{"compound": "monoclinic HfO2", "system": "Hf-site Sr adjacent to Hf-site Ti, charge -1, spin 1/2, about C1 symmetry, nucleus: O with 1 Ti at 1.86 Å, 1 Hf at 2.12 Å, 1 O at 2.12 Å and 1 Sr at 2.50 Å, 2.12 Å from the atom with the most spin", "method": "r²SCAN on HSE06 geometries", "remark": "this charge is never the stable one; in a test radical the isotropic part was over 25% off the all-electron value", "isotropic part of the ¹⁷O hyperfine tensor [MHz]": -74.6, "A_dip(¹⁷O) (A∥ = A_iso + 2A_dip) [MHz]": -59.4}